According to GLLB-SC, 3C-silicon carbide has an orientationally averaged effective hole mass (harmonic average) of 0.508 m_0. Experiment gives it a hole mass of 0.45 m_e (3C).